Compound; Space group; Functional; Electron effective mass [m_0]
Na3LuO3; Pm-3m; r²SCAN; 0.40
Mg2AgInSe4; I-42m; GGA-PBEsol; 0.12
Li2RaSiS4; I-42m; GGA-PBEsol; 0.44
Cs2I2S5O; Cm; GGA-PBEsol; 0.22
Pb2TeBr2; R-3m; GLLB-SC; 0.27
Cs4HFBr2; P2/m; r²SCAN; 0.66
MgCd2ZnSe4; Amm2; SG4; 0.10
MgTl2SiTe4; I-42m; TASK; 0.46
Nb2Fe3Sn2; R3m; r²SCAN; 0.39
TiSi4C5; Imm2; r²SCAN; 0.39
Cu2InAlTe2Se2; P1; GGA-PBEsol; 0.05
LaScO3; P-6m2; r²SCAN+D3(BJ); 0.55
Ir4P4TeSe3; R3; GGA-PBEsol; 0.55
LiTaOsSn; F-43m; r²SCAN; 0.42
Cs2Hg2Br2ICl3; Pm; PBEsol+D3(BJ); 0.47
InScB2P4; I-42m; HSE06; 0.33
Ba2Lu2Ag2SeS5; Cm; TM; 0.45
SrAg2S2; P-3m1; SCAN; 0.19
Rb2Mg2PAs; P4mm; mBEEF; 0.21
AgCuAl2S4; I-42m; LDA; 0.21
LiZrIrSi; F-43m; GGA-PBEsol; 0.44
La3YAg4Te8; P1; r²SCAN; 0.69
La2TeH4; R-3m; GGA-PBEsol; 0.71
Rb2AgSb; Cmcm; r²SCAN+D4; 0.51